DFT results

## solid-phase Nb2Cl10, molecular crystal, space group P21/c, Z = 2 in the primitive cell
rev-vdW-DF2 results
mean Nb–Cl bond distance: 2.387 Å
closest approach of chlorine atoms in different molecules: 3.44 Å
shortest intermolecular Nb···Cl distance: 4.34 Å